First-principles data

formula; symmetry; system; theory; remark; result
rhombohedral boron monoselenide (BSe); R3m, #160; nanosheet, 1-layer; HISS; doubtful; average electron effective mass 0.42 m0
rhombohedral Co5Ir2; R-3m, #166; -; MACE-MPA-0 (machine-learned potential); -; minimum optical phonon frequency ω_min at the Γ point (imaginary modes negative) 46.86 1/cm
Sc2Ni2Se7; Fd-3m; -; DFT (r2SCAN); -; ΔE_f -0.92 eV atom⁻¹
Ca3Cu8Ga3; P-1; Sc substituting for Ca (15-fold site), 1 in 6; DFT (PBEsol); -; substitutional energy -0.58 eV
tetragonal BiBa4Se2; I4_1/amd, #141; substitutional P on the Se site, on 1 of 8 sublattice sites; r²SCAN+SOC; doubtful: it includes the strain energy of another functional's geometry; substitutional energy 1.17 eV
orthorhombic Cu3VO6; Cmc2_1, #36; -; PET-OMat-S (machine-learned potential); -; minimum optical phonon frequency ω_min at the Γ point (imaginary modes negative) 64.05 1/cm
KRb3Te2Br8I4; Pm; -; MN15; doubtful: it includes the strain energy of another functional's geometry; mixing enthalpy with respect to C2/m K2TeBr4I2 and C2/m Rb2TeBr4I2 1.952 meV/atom
monoclinic ZrTl4Te4; C2/m, #12; -; r²SCAN+rVV10; doubtful; average electron effective mass 0.49 m0
tetragonal Ti4CSb2(001) surface; I4/mmm, #139; 7.0 Å thick film; hybrid DFT (HSE06); -; vacuum work function 3.62 eV
orthorhombic Ti2WNbO8; Cmm2, #35; neutral Ti vacancy (site 1 of 2), simulation box of 24 atoms; DFT (r2SCAN); -; "mean radial displacement of the defect's first coordination shell (positive outward) 0.151 angstrom; max. displacement of host atoms 0.265 angstrom"
rhombohedral CuPt3Ca2; R-3m, #166; neutral antisite Cu on the Ca sublattice, 24-site supercell, all Δμ = 0 relative to the elemental phases; r²SCAN+SOC; doubtful: it includes the strain energy of another functional's geometry; energy of formation 2.34 eV
In6AlP4As3; Cm; neutral In vacancy (site 5 of 6), 42-atom cell, from the pure elements; DFT (PBEsol); -; energy of formation 3.08 eV